With HSE06, we obtain for chalcopyrite AgAlSe2 (I-42d) (+1% uniaxial strain along [001], other dimensions held) a theoretical bandgap energy of 2.30 eV. In experiments on unstrained AgAlSe2 (chalcopyrite, I-42d), the band gap is 2.55 eV.

Calculations on PdCo5 (P-3m1) with PET-OMat-S (machine-learned potential) yield a bulk modulus B of 178 GPa.